Simulation summary

A surface Al atom (bonded to 3 O, and to N of the adsorbate; 0.3 Å above the adsorbate-free surface's top heavy atom) beside intact adsorbed SiH2(NHtBu)2 on pristine (0001) facet of α-phase Al₂O₃ (coverage 0.73 per nm²) was studied in r2SCAN on r2SCAN+rVV10 geometries (remark: partly dissociated, with a bond stretched by over 18%; a bond of the surface opens), where its Bader charge of Al (ground state) equals 2.46 e and its Bader charge of Al (with the core hole, counting its charge) equals 2.92 e.
Within r2SCAN on r2SCAN+rVV10 geometries, a surface Al atom (bonded to 3 N, and to Cl of the adsorbate; 1.7 Å below the adsorbate-free surface's top heavy atom; one of 2 alike) beside intact adsorbed HfCl4 on AlN(0001) surface with three F atoms per four surface Al atoms (coverage 1.00 per nm²) (remark: the slab has an unscreened polarization field; a bond of the surface opens) is found to have a Bader charge of Al (ground state) of 2.39 e and a Bader charge of Al (with the core hole, counting its charge) of 2.61 e.